DFT results

crystal, space group, functional, result
SrLaAg2, P4/mmm, r²SCAN, 5d-projected electron count per La site in the occupied bands 2.5; centroid of the occupied La 5d PDOS (EF = 0) -1.71 eV; 4f-projected electron count per La site in the occupied bands 0.1; centroid of the occupied La 4f PDOS (EF = 0) -1.75 eV; 4d-projected electron count per Ag site in the occupied bands 9.8; centroid of the occupied Ag 4d PDOS (EF = 0) -5.00 eV
Mg2In2Bi, P4/mbm, r2SCAN+rVV10, 6p-projected electron count per Bi site in the occupied bands 3.4; centroid of the occupied Bi 6p PDOS (EF = 0) -2.71 eV
KCuCl2F, I4/mcm, r2SCAN+U, 2p-projected electron count per F site in the occupied bands 5.7; occupied F 2p band centre relative to the VBM -3.24 eV
C16H28N6O16U2, P-1, r2SCAN+rVV10, 5f-projected electron count per U site in the occupied bands 2.6; occupied U 5f band centre relative to the VBM -2.10 eV; 2p-projected electron count per C site in the occupied bands 2.7; occupied C 2p band centre relative to the VBM -4.92 eV; 2p-projected electron count per O site in the occupied bands 4.4; occupied O 2p band centre relative to the VBM -3.43 eV